DFT results

formula & system & method & remark & reaction energy (each species adsorbed separately) [eV] \\
\hline
the reaction Cu(P(CH3)3)(acac)* + O* → Cu(P(CH3)3)* + CH3C(O)2CHC(CH3)O* on Cu(111) & acac: acetylacetonate & rev-vdW-DF2 & this method puts whole depositions too far uphill & 0.63 \\